{"compound": "O-precovered Mo(110) (θ = 0.5 ML, threefold hollows, 2×1 structure)", "system": "reaction MoO2Cl2 → MoO2Cl* + Cl* at a full inhibitor layer of aniline (bound by aniline → C6H6N* + ½ H2; 3.9 per nm²), surface cell area 1.82 nm², p = 10 Pa", "method": "transition-state theory on r²SCAN+rVV10", "remark": "not checked against measurements; from a constrained structure, not a true saddle; the inhibitors move aside, over an unknown barrier; the top may be a constrained point on the way into the layer; with estimated vibrations", "log10 of the attempt frequency for reaction from the adsorbed state in s⁻¹ at 400 °C": 12.2, "lg(k/s⁻¹) for the reaction starting from the adsorbed state, 400 °C": 6.3}
{"compound": "clean W(110) surface", "system": "reaction Hf(NMe2)4 → Hf(NMe2)3* + NMe2* (Hf(NMe2)4 = tetrakis(dimethylamido)hafnium) at a full inhibitor layer of butyltrihydroxysilane (bound by Si(nBu)(OH)3 → SiC4H11O3* + ½ H2; 5.4 per nm²), less one molecule per cell,, 1.48 nm² periodic slab model", "method": "optB88-vdW//r²SCAN+rVV10", "remark": "not checked against measurements; from a constrained structure, not a true saddle; the inhibitors move aside, over an unknown barrier; the reference layer relaxed to a lower form", "transition-state level, with the zero of energy at the separated reactants [eV]": 4.88, "activation energy Ea referenced to the adsorbed state [eV]": 5.71, "change in transition-state energy due to the inhibitor (inhibited − uninhibited, most favorable site on each) [eV]": 7.84}
{"compound": "clean Ru(0001) surface", "system": "reaction [C5H14NSi]* + Hf(OiPr)4 → OiPr* + [C5H14NSi]Hf(OiPr)3* (Hf(OiPr)4 = tetraisopropoxohafnium) at a full inhibitor layer of (dimethylamino)trimethylsilane (bound by SiMe3(NMe2) → SiC5H14N* + ½ H2; 1.9 per nm²), 1.57 nm² periodic slab model", "method": "optB88-vdW//r²SCAN+rVV10", "remark": "not checked against measurements; an unconfirmed saddle", "activation energy Ea referenced to the adsorbed state [eV]": 2.25}
{"compound": "pristine (100) surface of TiN", "system": "reaction NiCp2 → Ni(C5H5)* + C5H5* (NiCp2 = bis(cyclopentadienyl)nickel) at a full inhibitor layer of aniline (bound by aniline → C6H6N* + ½ H2; 4.5 per nm²), surface cell area 1.78 nm², p = 10 Pa", "method": "transition-state theory on optB88-vdW//r²SCAN+rVV10", "remark": "not checked against measurements; from a constrained structure, not a true saddle; its electronic state is in doubt; with estimated vibrations", "lg(k/s⁻¹) for the reaction starting from the adsorbed state, 250 °C": -62.8}
{"compound": "amorphous SiO₂ surface with an OH density of 4.1 nm⁻²", "system": "reaction [C4H12NSi]* + CoCp(CO)2 → [C4H12NSi]Co(C5H5)(CO)* + CO (CoCp(CO)2 = dicarbonyl(cyclopentadienyl)cobalt) at a full inhibitor layer of bis(dimethylamino)dimethylsilane (bound by SiMe2(NMe2)2 + H* → SiC4H12N* + C2H7N; 2.1 per nm²), less one molecule per cell,, surface cell area 1.45 nm², p = 10 Pa", "method": "transition-state theory on r²SCAN+rVV10", "remark": "not checked against measurements; one patch of a glass that a learned potential made; the reference layer relaxed to a lower form; the slab has a lower form; with estimated vibrations", "Arrhenius activation energy referenced to the adsorbed state at 250 °C [eV]": 1.83, "log10 of the attempt frequency for reaction from the adsorbed state in s⁻¹ at 250 °C": 12.8, "lg(k/s⁻¹) for the reaction starting from the adsorbed state, 250 °C": -4.8, "common logarithm of the rate coefficient for the reverse process (per second) at 250 °C": 11.6, "log10 of the reactive uptake coefficient at 250 °C": -16.7}
{"compound": "bare Cu(111)", "system": "reaction HfCp(OMe)3 → Hf(C5H5)(OMe)2* + OMe* (HfCp(OMe)3 = (cyclopentadienyl)trimethoxohafnium) at a full inhibitor layer of acetic acid (bound by AcOH → C2H3O2* + ½ H2; 6.7 per nm²), 1.48 nm² cell, gas at 10 Pa", "method": "transition-state theory on rev-vdW-DF2//r²SCAN+rVV10", "remark": "not checked against measurements; an unconfirmed saddle; the inhibitors move aside, over an unknown barrier; with estimated vibrations", "log10 of the net turnover frequency in s⁻¹ at 150 °C, neglecting competing reactions": -27.2, "log10 of the net turnover frequency in s⁻¹ at 250 °C, neglecting competing reactions": -22.8, "log10 of the net turnover frequency in s⁻¹ at 350 °C, neglecting competing reactions": -19.9}
{"compound": "Si(100)-(2×1), with one H on each dimer atom, carrying the product of Si-H* + Mo(NMe2)4 → Si-Mo(NMe2)3* + HNMe2", "system": "reaction Mo(NMe2)3* + H2 → MoH(NMe2)2* + HNMe2, surface cell area 1.18 nm², p = 10 Pa", "method": "transition-state theory on HSE06-D3(BJ)//r²SCAN+rVV10", "remark": "not checked against measurements; a lower path may exist; the precursor's own reaction is doubtful", "log10 of the net turnover frequency in s⁻¹ at 150 °C, neglecting competing reactions": -8.4, "log10 of the net turnover frequency in s⁻¹ at 250 °C, neglecting competing reactions": -6.2, "log10 of the net turnover frequency in s⁻¹ at 350 °C, neglecting competing reactions": -4.8, "log10 of the net turnover frequency in s⁻¹ at 450 °C, neglecting competing reactions": -3.7}
{"compound": "F-terminated amorphous HfO₂ (6.7 F nm⁻²)", "system": "methoxo(methyl)bis(methylcyclopentadienyl)hafnium adsorbed, 1.19 nm² periodic slab model", "method": "rev-vdW-DF2//r²SCAN+rVV10", "remark": "not checked against measurements; one patch of a glass that a learned potential made; the slab has a lower form", "adsorption energy for molecular (undissociated) adsorption, negative if favourable [eV]": -1.58}
{"compound": "H-covered Si₀.₅Ge₀.₅(100)-(2×1) in which both atoms of every dimer carry one H each", "system": "reaction Ge-H* + Ru(EtCp)2 → Ge-Ru(EtCp)* + EtCpH (Ru(EtCp)2 = bis(ethylcyclopentadienyl)ruthenium), 1.22 nm² periodic slab model", "method": "r²SCAN+rVV10", "remark": "one random arrangement of the alloy", "Ru–Ge bond length of the newly formed bond in the product [angstrom]": 2.28}
{"compound": "clean Pt(111) surface", "system": "reaction MoO2Cl2 → MoO2Cl* + Cl* at a full inhibitor layer of acetic acid (bound by AcOH → C2H3O2* + ½ H2; 7.2 per nm²), surface cell area 1.67 nm², p = 10 Pa", "method": "transition-state theory on optB88-vdW//r²SCAN+rVV10", "remark": "not checked against measurements; an inhibitor lifts off the surface, over an unknown barrier; from a constrained structure, not a true saddle; includes a rearrangement of the surface; the inhibitors move aside, over an unknown barrier; the product can fall back, so it assumes a further step that takes 1 s; the top may be a constrained point on the way into the layer; with estimated vibrations", "log10 of the net turnover frequency in s⁻¹ at 250 °C, neglecting competing reactions": -7.9, "log10 of the net turnover frequency in s⁻¹ at 400 °C, neglecting competing reactions": -8.8, "log10 of the net turnover frequency in s⁻¹ at 550 °C, neglecting competing reactions": -9.6}
{"compound": "amorphous WO3 with 4.1 OH per nm² (a model of tungsten's native oxide), carrying the product of O-H* + MoO2Br2 → O-MoO2Br* + HBr", "system": "reaction MoO2Br* + H2 → MoHO2* + HBr, 1.46 nm² cell, gas at 10 Pa", "method": "transition-state theory on HSE06-D3(BJ)//r²SCAN+rVV10", "remark": "not checked against measurements; one patch of a glass that a learned potential made", "Arrhenius activation energy referenced to the adsorbed state at 250 °C [eV]": 0.94, "lg(k/s⁻¹) for the reaction starting from the adsorbed state, 250 °C": 1.0, "common logarithm of the rate coefficient for the reverse process (per second) at 250 °C": 10.8, "−kB d ln k_des/d(1/T) of the gaseous product at 250 °C [eV]": 0.35, "log10 of the desorption rate constant of the gaseous product in s⁻¹ at 250 °C": 10.8, "log10 of the reactive uptake coefficient at 250 °C": -11.3}
{"compound": "amorphous Si₃N₄ film surface with NH₂ and NH site densities of 4.3 and 4.3 nm⁻², respectively", "system": "reaction N-H* + HfCl4 → N-HfCl3* + HCl at a full inhibitor layer of pinacolborane (bound by HBpin + H* → BC6H12O2* + H2; 1.7 per nm²), 1.16 nm² periodic slab model", "method": "optB88-vdW//r²SCAN+rVV10", "remark": "not checked against measurements; its edge-sharing tetrahedra may be unusually reactive; one patch of a glass that a learned potential made; the slab has a lower form", "reaction energy with the products still adsorbed, referenced to the separated reactants [eV]": -0.75}